Compound, System, Method, Remark, "on-site magnetic moment of Pd in the +1 charge state, integrated over the PAW sphere [μB]"
bixbyite dysprosia, interstitial Pd atom (Pd_i), DFT (r2SCAN), the spin is unsure; a lower state may be missing; 4f moments left out, 0.65